According to HSE06, Sn substituting for V (12-fold site) in V3B2 in P4/mbm (1 in 18) has a density of states within about 0.4 eV of the Fermi level of 0.269 states/eV per atom.

At the LDA level, the neutral Pt vacancy (V_Pt) in tetragonal Sc-Ru-Pt compound Sc₃RuPt₂ in No. 123 (24-atom host supercell) shows a density of states within about 0.4 eV of the Fermi level of 0.522 states/eV per atom.

At the r2SCAN+SOC level, a neutral Mg vacancy in MgZrGa6 in P4/mmm (32-atom cell) shows a density of states within about 0.4 eV of the Fermi level of 0.346 states/eV per atom.

According to OFR2, La substituting for Sr in Sr3Pt in P312 (1 in 18) has a density of states within about 0.4 eV of the Fermi level of 0.704 states/eV per atom.

According to r2SCAN, bismuth on the aluminum site in B2 PdAl (1 in 16) has a density of states within about 0.4 eV of the Fermi level of 0.310 states/eV per atom.

At the optB86b-vdW level, Na at the Zr position (Na_Zr) in orthorhombic Hf₂ZrIrAu₂Al₃ in No. 38 (1 in every 4 substituted) shows a density of states within about 0.4 eV of the Fermi level of 0.561 states/eV per atom.

According to WC, Re substituting for Zr (12-fold site) in Zr5Te4 in I4/m (1 in 15) has a density of states within about 0.4 eV of the Fermi level of 0.630 states/eV per atom.

At the r2SCAN level, Co at the Zn position (Co_Zn) in orthorhombic Mg-Zn-Sn compound MgZnSn in No. 36 (1 in every 8 substituted) shows a density of states within about 0.4 eV of the Fermi level of 0.275 states/eV per atom.

According to LDA, Sn at the In position (Sn_In) in cubic Ta-Co-In compound TaCo₂In in No. 225 (doped with 25% tin) has a density of states within about 0.4 eV of the Fermi level of 0.805 states/eV per atom, a spin polarisation near the Fermi level of -23.40 %, a net spin moment of the cell of 6.655 μB and a largest spin moment on one atom of 0.827 μB.

At the r2SCAN+SOC level, neutral Pd on the P site (Pd_P) in cubic barium palladium phosphide BaPdP in No. 198 (24-atom host supercell) shows a density of states within about 0.4 eV of the Fermi level of 0.409 states/eV per atom.

According to r2SCAN, a neutral H interstitial defect (Hᵢ) in rock salt YP (32-atom host supercell) has a density of states within about 0.4 eV of the Fermi level of 0.108 states/eV per atom.

According to LDA, the neutral S vacancy (V_S) (site 1 of 3) in monoclinic Ti₂Pt₂S₃Se₅ in No. 6 (24-atom host supercell) has a density of states within about 0.4 eV of the Fermi level of 0.402 states/eV per atom.

According to LDA, cubic manganese copper nitride MnCu₃N in No. 221 has a density of states within about 0.4 eV of the Fermi level of 0.692 states/eV per atom, a spin polarisation near the Fermi level of -52.75 % and a largest spin moment on one atom of 3.622 μB.

According to r2SCAN, rhombohedral strontium tantalum oxide SrTa₃O₆ in No. 160 has a density of states within about 0.4 eV of the Fermi level of 0.387 states/eV per atom.

At the LDA level, Cl at the B position (Cl_B) (site 2 of 2) in β-MoB₂ in No. 166 (1 in every 16 substituted) shows a density of states within about 0.4 eV of the Fermi level of 0.295 states/eV per atom.

According to mBEEF, Mg3ZrAu2 in Pmc21 has a density of states within about 0.4 eV of the Fermi level of 0.489 states/eV per atom.

At the LDA level, Hf3TaS7Se in P3m1 shows a density of states within about 0.4 eV of the Fermi level of 0.241 states/eV per atom.

At the WC level, a neutral Te vacancy (site 2 of 3) in Sc5Te8 in C2/m (26-atom cell) shows a density of states within about 0.4 eV of the Fermi level of 0.092 states/eV per atom.

At the r2SCAN level, Fe at the Cu position (Fe_Cu) in tetragonal Au-Cu compound Au₃Cu₂ in No. 139 (1 in every 10 substituted) shows a density of states within about 0.4 eV of the Fermi level of 0.345 states/eV per atom, a spin polarisation near the Fermi level of -23.37 %, a net spin moment of the cell of 3.321 μB and a largest spin moment on one atom of 3.308 μB.

According to PBEsol, Cl at the Te position (Cl_Te) (12-fold site) in keithconnite (Pd₂₀Te₇) (1 in every 14 substituted) has a density of states within about 0.4 eV of the Fermi level of 0.467 states/eV per atom.

According to v2-sregTM, a neutral O interstitial defect (Oᵢ) in triclinic Ca-Ag-Al compound Ca₃Ag₄Al₇ in No. 2 (28-atom host supercell) has a density of states within about 0.4 eV of the Fermi level of 0.374 states/eV per atom.

According to HSE06, O at the N position (O_N) in hexagonal Co₃N (1 in every 6 substituted) (remark: doubtful: the cell isn't fully relaxed) has a density of states within about 0.4 eV of the Fermi level of 0.193 states/eV per atom, a spin polarisation near the Fermi level of -52.66 %, a net spin moment of the cell of 35.24 μB and a largest spin moment on one atom of 2.177 μB.

According to HSE06, neutral Pd on the Cu site (Pd_Cu) in orthorhombic Ca-Pd-Cu compound Ca₂Pd₂Cu in No. 71 (30-atom host supercell) has a density of states within about 0.4 eV of the Fermi level of 0.285 states/eV per atom.

According to WC, Te at the Cu position (Te_Cu) (site 2 of 2) in permingeatite (Cu₃SbSe₄) (1 in every 12 substituted) has a density of states within about 0.4 eV of the Fermi level of 0.487 states/eV per atom.

At the TM level, Fe2GeSi in P4/mmm (remark: doubtful: the average over energy may be far from the value at the Fermi level itself, and can even change the other way) shows a density of states within about 0.4 eV of the Fermi level of 0.420 states/eV per atom.

At the r2SCAN level, Ge at the C position (Ge_C) in Cr₂GaC MAX phase (1 in every 8 substituted) shows a density of states within about 0.4 eV of the Fermi level of 0.565 states/eV per atom, a spin polarisation near the Fermi level of 27.59 %, a net spin moment of the cell of 27.88 μB and a largest spin moment on one atom of 2.305 μB.

At the optPBE-vdW level, a neutral H interstitial defect (Hᵢ) in orthorhombic Fe-Pt-Ni compound Fe₂Pt₃Ni₃ in No. 47 (32-atom host supercell) shows a density of states within about 0.4 eV of the Fermi level of 0.992 states/eV per atom, a spin polarisation near the Fermi level of -53.42 %, a net spin moment of the cell of 37.09 μB and a largest spin moment on one atom of 3.039 μB.

At the BLYP level, SrNi2Mg3 in P6/mmm shows a density of states within about 0.4 eV of the Fermi level of 0.562 states/eV per atom.

At the mBEEF level, rhombohedral Sc₂GeTe in No. 166 shows a density of states within about 0.4 eV of the Fermi level of 0.172 states/eV per atom.

According to LDA, a neutral native Ti interstitial (Tiᵢ) in trigonal TiPt₄Se₅Te₅ in No. 156 (45-atom host supercell) has a density of states within about 0.4 eV of the Fermi level of 0.482 states/eV per atom, a net spin moment of the cell of 0.001 μB and a largest spin moment on one atom of 0.002 μB.

At the HSE12 level, Cl at the B position (Cl_B) in hexagonal iridium boride IrB in No. 187 (1 in every 18 substituted) shows a density of states within about 0.4 eV of the Fermi level of 0.165 states/eV per atom.

According to HSE06, Hf at the Sc position (Hf_Sc) (site 2 of 4) in tetragonal Sc-Zr-In compound Sc₉ZrIn₂ in No. 123 (doped with 5.56% hafnium) has a density of states within about 0.4 eV of the Fermi level of 0.911 states/eV per atom.